Computed values

B2GP-PLYP-D3(BJ)//ωB97X-D3(BJ) predicts that gaseous InH(NMe3) (name: hydrido(trimethylamine)indium) (remark: not checked against measurements) has a vertical ionization potential of 6.87 eV and an adiabatic ionization energy of 6.65 eV. CCSD(T)//ωB97X-D3(BJ) gives gaseous XeF4 (name: xenon tetrafluoride) (remark: not checked against measurements) a vertical ionization potential of 13.04 eV, an adiabatic ionization energy of 12.49 eV, a vertical EA of 1.34 eV, an adiabatic electron affinity of 2.99 eV and an anion vertical detachment energy of 4.89 eV. CCSD(T)//ωB97X-D3(BJ) predicts that gaseous InOBr (name: bromooxoindium) (remark: not checked against measurements) has a vertical ionization potential of 9.67 eV, an adiabatic ionisation potential (AIP) for forming the rearranged cation of 8.79 eV, a vertical EA of 1.05 eV, an adiabatic electron affinity of 2.04 eV and an anion vertical detachment energy of 3.23 eV. r2SCAN-D4//ωB97X-D3(BJ) gives gaseous GaH2(OH2) (name: aquadihydridogallium) (remark: not checked against measurements) a vertical ionization potential of 7.23 eV, an adiabatic ionization energy of 5.91 eV, a vertical EA of 0.13 eV, an AEA (anion consists of loosely bound fragments) of 1.21 eV and a vertical photodetachment energy of the anion (loosely associated fragments) of 2.05 eV. CCSD(T)//ωB97X-D3(BJ) predicts that gaseous RuMeCl (name: chloro(methyl)ruthenium) (remark: not checked against measurements; a ground state's spin is unsure; spin-contaminated) has a vertical ionization potential of 9.24 eV. CCSD(T)//ωB97X-D3(BJ) predicts that gaseous InMe(nPr) (name: methyl(propyl)indium) (remark: not checked against measurements) has a vertical ionization potential of 6.61 eV, an adiabatic ionization energy of 5.69 eV, a vertical EA of 0.88 eV, an adiabatic electron affinity of 1.33 eV and an anion vertical detachment energy of 1.54 eV. r2SCAN-D4//ωB97X-D3(BJ) predicts that gaseous YH (name: yttrium monohydride) (remark: not checked against measurements) has a vertical ionization potential of 6.03 eV, an adiabatic ionization energy of 6.03 eV, a vertical EA of 0.68 eV, an adiabatic electron affinity of 0.80 eV and an anion vertical detachment energy of 0.84 eV. B2GP-PLYP-D3(BJ)//ωB97X-D3(BJ) predicts that gaseous BH2(OiPr) (name: isopropoxyborane) (remark: not checked against measurements) has a vertical ionization potential of 11.16 eV and an adiabatic ionization energy of 10.04 eV. PBE0-D3(BJ)//ωB97X-D3(BJ) predicts that gaseous WO(OH)2 (name: dihydroxooxotungsten) (remark: not checked against measurements) has a vertical ionization potential of 7.94 eV, an adiabatic ionization energy of 7.76 eV, a vertical EA of 0.23 eV, an adiabatic electron affinity of 0.89 eV and an anion vertical detachment energy of 1.48 eV. CCSD(T)//ωB97X-D3(BJ) gives gaseous FeI(CO)2 (name: dicarbonyliodoiron) (remark: not checked against measurements) a vertical ionization potential of 7.99 eV, an adiabatic ionization energy of 7.70 eV and an adiabatic electron affinity of 2.33 eV. CCSD(T)//ωB97X-D3(BJ) gives gaseous ZrEtCl2 (name: dichloro(ethyl)zirconium) (remark: not checked against measurements) a vertical ionization potential of 6.91 eV, an adiabatic ionization energy of 6.80 eV and a vertical EA of 0.65 eV. ωB97M-V//ωB97X-D3(BJ) gives gaseous Bi(NH2) (name: amidobismuth) (remark: not checked against measurements) a vertical ionization potential of 7.48 eV, an adiabatic ionization energy of 7.32 eV, a vertical EA of 0.90 eV, an adiabatic electron affinity of 1.01 eV and an anion vertical detachment energy of 1.03 eV. PBE0-D3(BJ)//ωB97X-D3(BJ) gives gaseous B(tBu)Cl2 (name: (tert-butyl)dichloroborane) a vertical ionization potential of 10.26 eV and an adiabatic ionization energy of 9.42 eV. ωB97M-V//ωB97X-D3(BJ) gives gaseous NF3 (name: nitrogen trifluoride) a vertical ionization potential of 13.50 eV. CCSD(T)//ωB97X-D3(BJ) predicts that gaseous SiCl3 (name: silicon trichloride) (remark: not checked against measurements) has a vertical ionization potential of 9.12 eV, a vertical EA of 1.91 eV and an anion vertical detachment energy of 3.78 eV. CCSD(T)//ωB97X-D3(BJ) predicts that gaseous MeSH (name: methanethiol) has a vertical ionization potential of 9.48 eV and an adiabatic ionization energy of 9.40 eV.